bare TiN(100), C atom (in C2H6N; bonded to 3 H and N; one of 2 alike) of the adsorbed product of the step Hf(NMe2)4 → Hf(NMe2)3* + NMe2*, coverage 0.86 per nm² by PBEsol ΔSCF on r2SCAN+rVV10 geometries (remark: its lab check passed, but had no case like this; the program warned about the relaxation's electronic state; the product may have lower forms; the hole is probably overscreened in this small cell) → core-level C 1s binding energy (from the Fermi level, calibrated to one measured line) 286.03 eV
atomic H adsorbed on fluorinated MgO(111), with 13.1 bridging F per nm², 1.09/nm² coverage by ωB97M-V//r2SCAN+rVV10 (remark: not checked against measurements) → adsorption energy (negative if bound) 0.02 eV, adsorption energy (against half a free H2 molecule) 2.38 eV
Ga-Zn-O in the amorphous phase (Ga:Zn at. ratio 5:1), Ga atom (bonded to 4 O; 3.63 Å from the defect) at interstitial H (charge +1; as a hydroxyl; nearest metals Ga at 2.5 Å, Zn at 2.6 Å, Ga at 2.8 Å, Ga at 3.4 Å and Zn at 3.5 Å) by LAK on r2SCAN geometries (remark: such values missed their lab check; a learned potential made the glass; includes a lasting rearrangement of the glass) → quadrupole coupling C_Q of ⁷¹Ga 28.4 MHz
beta-silicon nitride, Pt$_\text{i}$ defect, charge +1, spin 1/2, about Ci symmetry, nucleus: Si with 4 N at 1.73 to 1.74 Å, 5.65 Å from the atom with the most spin, mean of 2 alike by PBEsol on HSE06 geometries → net spin on the atom (in its Voronoi cell) 0.001 electrons
clean (0001) facet of Ru, reaction Ru(tmm)(CO)3 → Ru(tmm)(CO)2* + CO* (Ru(tmm)(CO)3 = tricarbonyl(trimethylenemethane)ruthenium) at a full inhibitor layer of acetylacetone (enol) (bound by Hacac → C5H7O2* + ½ H2; 2.5 per nm²), lateral cell area: 1.57 nm² by r2SCAN+rVV10 (remark: the inhibitors move aside, over an unknown barrier) → reacting Ru-C distance at the transition state (shorter of two) 2.35 Å, reacting Ru-C distance at the transition state (longer of two) 2.97 Å, reacting Ru-Ru distance at the transition state 2.95 Å
gaseous SiF(OSiMe3), name: fluoro(trimethylsiloxo)silicon by ωB97M-V//ωB97X-D3(BJ) (remark: not checked against measurements) → adiabatic ionization energy 9.10 eV
HfZrO4 [Pc], vacancy of O, polar orthorhombic phase, Hf and Zr in alternate (001) planes, charge +1, spin 1/2, on the O site with 1 Hf and 2 Zr at a mean 2.11 Å, about C1 symmetry, nucleus: Zr with 6 O at 2.10 to 2.22 Å, with the most spin by DD-PBE0 on HSE06 geometries (remark: the isotropic part lacks core polarization) → axial ⁹¹Zr hyperfine coupling b (A∥ = a + 2b) -15.0 MHz
the reaction TiCl4* + AlH2* → AlH2Cl* + TiCl3* on Al-terminated γ-TiAl(110) by RPBE//rev-vdW-DF2 (remark: this method puts whole depositions too far uphill; a bond is so stretched that an adsorbate may be little more than its pieces; may include the slab's own magnetism) → reaction energy (each species adsorbed separately) -0.13 eV
lone Li adatom on a suspended 1H-MoS$_2$ sheet, one layer thick, strained 2% in biaxial tension, with two nearest S vacancies on opposite surfaces by RPBE on r2SCAN+rVV10 geometries (remark: the same calculation in r2SCAN+rVV10 missed its lab check) → binding energy (at its deepest site, against the free atom, positive if bound) 2.32 eV, energy relative to an adatom on the pristine sheet (at its deepest site) -0.61 eV
Si-H bond cleavage in Si(OSiH$_3$)$_3$-H (cluster model of Si native oxide) by aqueous NH$_2$O⁻, 3 extra explicit H2O, [etchant] = 1 M, associative pathway by r2SCAN-D4/SMD//B3LYP-D4 (remark: this method missed its lab check) → Gibbs energy barrier at 25 °C (largest rise from the reactants or any minimum reached first) 38.5 kJ/mol, log10 of the Eyring rate per bond in s⁻¹ (25 °C, 1 mol/L of etchant) 6.0
RuAl(110) (clean surface), surface Ru atom (bonded to H, 6 Al and 4 Ru, and to S of the adsorbate; 0.1 Å above the adsorbate-free surface's top heavy atom; one of 2 alike) beside reacted H2S (split into S (on Al and Ru) and 2 × H (on Ru)), adsorption density 1.00 nm⁻² by PBEsol ΔSCF on r2SCAN+rVV10 geometries (remark: its lab check passed, but had no case like this; other products may be lower) → core-level Ru 3d5/2 binding-energy shift (relative to the substrate's own line) 0.42 eV
In$_2$O$_3$ in the amorphous state, O atom (bonded to 4 In; 3.68 Å from the defect) at an O vacancy (charge 0; the missing O was bonded to 3 In; nearest metals In at 1.7 Å, In at 2.1 Å, In at 2.3 Å, In at 3.3 Å and In at 4.0 Å) by r2SCAN meta-GGA (remark: not checked against measurements; a learned potential made the glass; the structure isn't a minimum in HSE06; it may ionize in a larger cell; with the core hole its sign may differ) → initial-state O 1s binding-energy shift (relative to its element's mean in the defect-free film) -0.16 eV, initial-state O 1s binding-energy shift (relative to the same atom without the defect) -0.20 eV
amorphous oxide with a metal composition of In:Ga:Zn = 1:3:6, O atom (neighbours Zn at 1.94 Å (which has 4 O), Zn at 1.97 Å (4 O), In at 2.04 Å (4 O); 2.31 Å from the defect) at interstitial H (charge 0; as H on metal; nearest metals Zn at 1.7 Å, In at 2.3 Å, Zn at 2.5 Å, Ga at 2.6 Å and Ga at 3.2 Å) by r2SCAN meta-GGA (remark: a learned potential made the glass; the structure isn't a minimum in HSE06; this form is never the stable one in HSE06) → net s spin on the atom (in its PAW sphere) 0.006 electrons, net p spin on the atom (in its PAW sphere) 0.214 electrons
silicon, Cu$_\text{Si}$ defect, charge +1, spin 1, about C3v symmetry, nucleus: Si with 3 Si at 2.35 to 2.36 Å and 1 Cu at 2.42 Å, 2.42 Å from the atom with the most spin by HSE06 hybrid DFT (remark: the ground state is unsure) → net spin on the atom (in its Voronoi cell) 0.050 electrons, net s spin on the atom (in its PAW sphere) 0.002 electrons, net p spin on the atom (in its PAW sphere) 0.013 electrons, net d spin on the atom (in its PAW sphere) 0.004 electrons
gaseous TeH(iPr), name: hydrido(isopropyl)tellurium by binary-encounter-Bethe (BEB) theory on Hartree-Fock orbitals with an ωB97M-V threshold (remark: not checked against measurements) → electron-impact ionization rate coefficient (Maxwellian electrons, kT = 2 eV) 8.3e-16 m³/s, electron-impact ionization rate coefficient (Maxwellian electrons, kT = 3 eV) 4.9e-15 m³/s, electron-impact ionization rate coefficient (Maxwellian electrons, kT = 5 eV) 2.5e-14 m³/s, electron-impact ionization rate coefficient (Maxwellian electrons, kT = 10 eV) 1.1e-13 m³/s
amorphous InGaZnO4 (cooled at 270 K/ps), O atom (bonded to 2 In, 1 Ga and 1 Zn at 1.85 to 2.27 Å), defect-free, quenched sample 3 by HSE06 on r2SCAN geometries (remark: such values missed their lab check; a learned potential made the glass) → quadrupole coupling C_Q of ¹⁷O -2.27 MHz
polar orthorhombic (space group No. 29) Hf$_{0.5}$Zr$_{0.5}$O$_2$ co-substituted with La (3.12% of cation sites) and Al (3.12% of cation sites) plus compensating O-site vacancies (1.56% of O sites), zero stress, single Hf$_{15}$Zr$_{15}$LaAlO$_{63}$ SQS, single domain, axis 1 ∥ long axis, axis 3 ∥ P (fluorite reference) by DFT-LDA (remark: not checked against measurements) → elastic constant C11 373 GPa, elastic constant C22 355 GPa, elastic constant C33 341 GPa, elastic constant C23 112 GPa, elastic constant C13 111 GPa, elastic constant C12 147 GPa
clean Mo(110) single-crystal surface, ordered monolayer of the carboxylic acid C13H26O2 (R-COOH → RCOO* + ½ H2, R = dodecyl), 4.09 × 10¹⁴ molecules/cm², 2 per cell by BEEF-vdW on rev-vdW-DF2 geometries (remark: not checked against measurements; a carboxylate has bent over, and binds through its carbon too) → reaction energy per molecule (from the uncoated surface and the gas, negative if favourable) -2.39 eV
amorphous In-Zn oxide (In:Zn = 1:3), O atom (neighbours Zn at 1.94 Å (which has 4 O), Zn at 1.98 Å (4 O), Zn at 2.08 Å (4 O), In at 2.13 Å (3 O); 4.25 Å from the defect) at an O vacancy holding one H (charge 0; as H on metal; the missing O was bonded to 2 In and 2 Zn; nearest metals Zn at 2.0 Å, In at 2.1 Å, In at 2.4 Å, Zn at 3.0 Å and Zn at 3.1 Å) by LAK on r2SCAN geometries (remark: a learned potential made the glass; this form is never the stable one in HSE06) → net s spin on the atom (in its PAW sphere) 0.005 electrons, net p spin on the atom (in its PAW sphere) 0.065 electrons
ferroelectric lithium niobate [#161], Si$_\text{O}$ defect by HSE06 hybrid DFT (remark: a charge may not be stable; a further charge may be stable) → lowest stable charge -2 e
aluminum nitride, Si$_\text{i}$ defect by r2SCAN meta-GGA → distance from the Si atom to its nearest neighbour, N (charge +2) 1.78 Å, distance from the Si atom to its nearest neighbour, N (charge -1) 1.73 Å, distance from the Si atom to its nearest neighbour, N (charge -2) 1.80 Å
amorphous SiO$_2$ with 4.1×10¹⁴ OH/cm², Mo(CO)6 adsorbed on a full inhibitor layer of pivalic acid (bound by tBuCOOH + OH* → C5H9O2* + H2O; 2.8 per nm²), less one molecule per cell,, lateral cell area: 1.45 nm² by optB88-vdW//r2SCAN+rVV10 (remark: not checked against measurements; one patch of a glass that a learned potential made; the slab has a lower form) → molecular adsorption energy (negative if bound) -0.92 eV
gaseous CF2CCHCCF, 10 Pa in N$_2$ carrier gas at 100 Pa by unimolecular rate theory on ωB97M-V//PBE0-D3(BJ) (remark: this method missed its lab check on main-group rates; faster routes may be missing) → log10 of an upper bound on the total one-step unimolecular decomposition rate in s⁻¹ (100 °C) -31.8, log10 of an upper bound on the total one-step unimolecular decomposition rate in s⁻¹ (200 °C) -21.5, log10 of an upper bound on the total one-step unimolecular decomposition rate in s⁻¹ (300 °C) -14.7, log10 of an upper bound on the total one-step unimolecular decomposition rate in s⁻¹ (400 °C) -10.0, temperature at which an upper bound on the total one-step unimolecular decomposition rate reaches 0.01 s⁻¹ 680 °C
the gas-phase reaction ScCl3(CO) → ScCl3 + CO by ωB97M(2)//PBE0-D3(BJ) (remark: not checked against measurements) → bond dissociation enthalpy at 298 K 67.9 kJ/mol